Simulation summary

1. PdPtCo in P3m1, #156: GGA-PBEsol atomic volume 13.6 Å³ per atom
2. Zr2NbO6 in P-3m1, +3% biaxial strain in the (0001) plane: PET-OMAD-S (machine-learned potential) atomic volume 10.8 Å³ per atom